Computed values

| formula | symmetry | theory | remark | result | experimental value |
|---|---|---|---|---|---|
| Ga2SbBi | I-42d | DFT-r2SCAN | - | isotropic shear modulus μ (Hill approximation) 29.32 GPa; E$_{Hill}$ 73.00 GPa; second-order elastic constant C$_{11}$ 75.33 GPa; second-order elastic constant C$_{12}$ 33.38 GPa; second-order elastic constant C$_{13}$ 33.97 GPa; second-order elastic constant C$_{33}$ 75.59 GPa | - |
| half-Heusler TiPdGe | - | PET-OMat-S (machine-learned potential) | - | isotropic shear modulus μ (Hill approximation) 55.47 GPa; E$_{Hill}$ 146.3 GPa; second-order elastic constant C$_{11}$ 181.3 GPa; second-order elastic constant C$_{12}$ 111.7 GPa; second-order elastic constant C$_{44}$ 75.84 GPa; Hill-averaged Poisson ratio 0.319 | - |
| tetragonal K2NaOBr | P4/mmm | DFT-PBEsol | - | isotropic shear modulus μ (Hill approximation) 16.31 GPa; E$_{Hill}$ 40.20 GPa; second-order elastic constant C$_{11}$ 50.54 GPa; second-order elastic constant C$_{12}$ 7.95 GPa; second-order elastic constant C$_{13}$ 11.73 GPa | - |
| Al$_3$BN$_3$Sb | #156 | MACE-MPA-0 (machine-learned potential) | doubtful: the cell is unstable against strain in DFT | isotropic shear modulus μ (Hill approximation) 27.28 GPa; E$_{Hill}$ 76.26 GPa; second-order elastic constant C$_{11}$ 277.2 GPa; second-order elastic constant C$_{12}$ 152.5 GPa; second-order elastic constant C$_{13}$ 47.13 GPa; second-order elastic constant C$_{33}$ 159.8 GPa | - |
| Zr$_3$Ti$_3$Ge$_2$P | #189 | PET-OMat-S (machine-learned potential) | - | isotropic shear modulus μ (Hill approximation) 83.48 GPa; E$_{Hill}$ 207.2 GPa; second-order elastic constant C$_{11}$ 237.5 GPa; second-order elastic constant C$_{12}$ 73.09 GPa; second-order elastic constant C$_{13}$ 93.72 GPa; second-order elastic constant C$_{33}$ 203.5 GPa | - |
| Zr$_2$TiSe$_6$ (zirconium titanium selenide) | #12 | r²SCAN+rVV10 | - | isotropic shear modulus μ (Hill approximation) 23.93 GPa; E$_{Hill}$ 58.47 GPa; Hill-averaged Poisson ratio 0.222 | - |
| SrCa2In2As4 | C2/m | DFT-PBEsol | - | isotropic shear modulus μ (Hill approximation) 22.31 GPa; E$_{Hill}$ 55.62 GPa; highest Γ-point phonon frequency of the simulation cell 222.5 cm-1; mixing enthalpy with respect to C2/m Sr$_3$In$_2$As$_4$ and C2/m Ca$_3$In$_2$As$_4$ 5.419 meV per atom; Hill-averaged Poisson ratio 0.246; polycrystalline longitudinal sound velocity 3.818 km/s | - |
| ScBi3Se6 | R3m | PET-OMat-S+D3(BJ) (machine-learned potential) | - | isotropic shear modulus μ (Hill approximation) 17.08 GPa; E$_{Hill}$ 44.11 GPa; second-order elastic constant C$_{11}$ 69.64 GPa; second-order elastic constant C$_{12}$ 23.99 GPa; second-order elastic constant C$_{13}$ 23.07 GPa; second-order elastic constant C$_{33}$ 44.69 GPa | - |
| B$_3$GaP$_4$ | #156 | MACE-MPA-0 (machine-learned potential) | - | isotropic shear modulus μ (Hill approximation) 66.48 GPa; E$_{Hill}$ 169.6 GPa; second-order elastic constant C$_{11}$ 194.8 GPa; second-order elastic constant C$_{12}$ 71.71 GPa; second-order elastic constant C$_{13}$ 78.71 GPa; second-order elastic constant C$_{33}$ 314.5 GPa | - |
| Al$_4$TeSe$_2$S | #6 | MACE-MPA-0+D3(BJ) (machine-learned potential) | - | isotropic shear modulus μ (Hill approximation) 14.23 GPa; E$_{Hill}$ 35.68 GPa; Hill-averaged Poisson ratio 0.254 | - |
| Y-Zr-Cu compound YZrCu$_2$ | #225 | HISS | doubtful | isotropic shear modulus μ (Hill approximation) 34.90 GPa; E$_{Hill}$ 92.24 GPa; second-order elastic constant C$_{11}$ 127.9 GPa; second-order elastic constant C$_{12}$ 65.38 GPa; second-order elastic constant C$_{44}$ 37.55 GPa; Hill-averaged Poisson ratio 0.322 | - |
| Sr$_2$ZnPbTe$_4$ (strontium zinc lead telluride) | #10 | PET-OMAD-S (machine-learned potential) | - | isotropic shear modulus μ (Hill approximation) 16.57 GPa; E$_{Hill}$ 43.59 GPa; Hill-averaged Poisson ratio 0.316; polycrystalline longitudinal sound velocity 3.158 km/s; polycrystalline shear wave velocity 1.639 km/s; Debye temperature from elastic constants 171.6 K | - |
| Cs$_3$RhF$_6$ (cesium rhodium fluoride) | #148 | PET-MAD-S 1.6 (machine-learned potential) | - | isotropic shear modulus μ (Hill approximation) 9.11 GPa; E$_{Hill}$ 25.16 GPa; second-order elastic constant C$_{11}$ 47.74 GPa; second-order elastic constant C$_{12}$ 31.69 GPa; second-order elastic constant C$_{13}$ 27.25 GPa; second-order elastic constant C$_{33}$ 47.79 GPa | - |
| AgHg$_2$InS$_4$ (silver mercury indium sulfide) | #121 | PET-MAD-S 1.6 (machine-learned potential) | - | isotropic shear modulus μ (Hill approximation) 11.25 GPa; E$_{Hill}$ 31.57 GPa; second-order elastic constant C$_{11}$ 62.23 GPa; second-order elastic constant C$_{12}$ 52.19 GPa; second-order elastic constant C$_{13}$ 50.14 GPa; second-order elastic constant C$_{33}$ 60.24 GPa | - |
| GeSi$_3$ | #42 | PET-OMAD-S (machine-learned potential) | - | isotropic shear modulus μ (Hill approximation) 33.23 GPa; E$_{Hill}$ 87.03 GPa; Hill-averaged Poisson ratio 0.309; empirically predicted hardness H$_V$ 5.018 GPa; polycrystalline longitudinal sound velocity 6.341 km/s; polycrystalline shear wave velocity 3.332 km/s | - |
| open-framework silicon (Si24) | #63 | PET-OMAD-S (machine-learned potential) | - | isotropic shear modulus μ (Hill approximation) 43.30 GPa; E$_{Hill}$ 109.6 GPa; Hill-averaged Poisson ratio 0.266; empirically predicted hardness H$_V$ 6.538 GPa; polycrystalline longitudinal sound velocity 7.919 km/s; polycrystalline shear wave velocity 4.474 km/s | Si (Fd-3m): shear modulus 63.7 GPa (300 K, sqrt(C44(C11-C12)/2) from single-crystal constants), Young's modulus 165 GPa, Poisson's ratio 0.23 (polycrystal), longitudinal speed of sound 8600 m/s; Si (diamond, Fd-3m): Knoop hardness 1150 kgf/mm² (300 K), transverse speed of sound 5845 m/s (298 K) |